Computed values

an O vacancy with added 2 H near the interface of amorphous HfO2 on monolayer MoS2, 1.1 Å into the amorphous HfO2 from interface 1 by HISS (remark: one site in one model; one charge is only metastable; the passivant doesn't stay bonded at the defect; the defect moves or rebonds away from this site; the same calculation in HSE06 missed its lab check) -> E_t − E_V (+4/+2, ML MoS2) 2.29 eV
S on O's site near the interface of amorphous Al2O3 on monolayer MoS2, 6.6 Å into the amorphous Al2O3 from interface 1, at a site bonded to 3 Al by HSE06+D3(BJ) (remark: one site in one model; one charge is only metastable; this method missed its lab check) -> E_t − E_V (+1/0, ML MoS2) -0.07 eV, ε(+1/0) below the CBM of monolayer MoS2 2.19 eV, (+1/0) charge transition level above the a-Al2O3 VBM 0.77 eV, trap level (+1/0) below E_C of a-Al2O3 4.67 eV